Computed values

- YPb₃ [Pm3̄m]: r2SCAN+rVV10 rigidity modulus 9 GPa, Young modulus 27 GPa